Simulation summary

Calculations on ScInN2 [R-3m, rhombohedral] (+0.75% (0001) biaxial strain) with PET-OMAD-S (machine-learned potential) yield a cell volume per atom of 12 A^3/atom.